| compound | space group | functional | polycrystalline shear modulus in the Voigt-Reuss-Hill approximation [GPa] | Young's modulus (Voigt–Reuss–Hill average) [GPa] | elastic modulus C11 [GPa] | elastic modulus C12 [GPa] | elastic modulus C13 [GPa] | elastic modulus C33 [GPa] |
|---|---|---|---|---|---|---|---|---|
| beta-plumbic oxide | P42/mnm | r2SCAN+D3(BJ) | 47.93 | 129.5 | 150.9 | 126.9 | 129.4 | 283.8 |